Computed values

crystal	symmetry	functional	energy of mixing from HfTi2Fe3Rh3Ga3 and HfTi2Fe3Ir3Ga3 in the Imm2 structure [meV/atom]
Ga3RhIr2Fe3Ti2Hf	Cm, no. 8	HSE06	1.270